DFT results

Crystal; Method; Sc-C distance (reacting bond in the first reactant) [Å]; Sc-C Mayer bond order (reacting bond in the first reactant); Hirshfeld charge on the Sc in the first reactant [e]; H-Si distance (reacting bond in the second reactant) [Å]; H-Si Mayer bond order (reacting bond in the second reactant)
gas-phase silylation ScCp2Cl + SiH4 → Sc(SiH3)CpCl + CpH; ωB97X-D3(BJ); 2.44; 1.82; 0.44; 1.48; 0.96